AgCuZnGeTe4 [I-4] (-1% biaxial strain in the (001) plane) was studied in GGA-PBEsol, where its volume per atom equals 27.8 Å^3/atom. Within SG4, the W-Ru-Ir compound W₄Ru₃Ir [Fmm2, #42] is found to have an E_f of -0.02 eV/atom.